Q: What does PBEsol ΔSCF on r2SCAN+rVV10 geometries give for an F atom (in F2S; bonded to S; F-S 1.63 Å) of reacted SF4 (split into F2S (on Ni) and 2 × F (on Si)) on pristine (010) facet of Pnma NiSi (smallest lattice constant b) (coverage 0.89 per nm²) (remark: not checked against measurements; the thin slab distorts; the surface is metastable, as it has a lower form; other products may be lower)?
A: The ΔEB(F 1s) + Φ(adsorbate-free surface), relative to the average over 4 F bonded to S in gaseous SF4 is -4.27 eV.